1. Si0.5Ge0.5(100)-(2×1), with one H on each dimer atom, surface Ge atom (bonded to H and 2 Ge, and to Al of the adsorbate; 0.2 Å above the adsorbate-free surface's top heavy atom) beside reacted AlMe2(OiPr) (inserted into a surface Ge-Si bond), coverage 0.82 per nm²: HSE06 ΔSCF on r²SCAN+rVV10 geometries (remark: its lab check passed, but had no case like this; one random arrangement of the alloy; a 3p hole stands in for the 3d one; other products may be lower) BE(Ge 3d5/2) relative to E_vac of the surface prior to adsorption (single-line experimental calibration) 33.42 eV, Ge 3d5/2 core-level shift with respect to the substrate line -0.27 eV
2. bare Ge(100), with buckled dimers (p(2×2)), surface Ge atom (bonded to 3 Ge, and to Cl of the adsorbate; 0.6 Å below the adsorbate-free surface's top heavy atom; one of 2 alike) beside the adsorbed product of the step HfCl4 → HfCl3* + Cl*, coverage 0.78 per nm²: HSE06 ΔSCF on r²SCAN+rVV10 geometries (remark: its lab check passed, but had no case like this; a 3p hole stands in for the 3d one; the product may have lower forms) BE(Ge 3d5/2) relative to E_vac of the surface prior to adsorption (single-line experimental calibration) 34.20 eV, Ge 3d5/2 core-level shift with respect to the substrate line 0.38 eV